Simulation summary

BaAuAgGe₂ [F222, no. 22] was studied in PBEsol, where its lattice constant a equals 6.457 Å, its lattice constant b equals 6.460 Å, its lattice constant c equals 10.59 Å, its density equals 8.836 g/cm³, its mean distance to the nearest neighbour equals 2.787 Å and its mean distance from Ge to its 5 nearest neighbours equals 2.641 Å.